Calculated properties

Within PET-MAD-S 1.6 (machine-learned potential), ZrTi7Se8 [Cm] is found to have a Debye temperature from elastic constants of 399.9 K.
Hf2ZrPt3Al3 [Amm2] was studied in PBEsol+SOC, where its Debye temperature from elastic constants equals 263.8 K.